Simulation summary

| Compound | Symmetry | Functional | Maximum site-projected spin moment [Bohr magnetons] |
|---|---|---|---|
| orthorhombic CaMo$_2$O$_4$ | Imma | r2SCAN+rVV10 | 1.646 |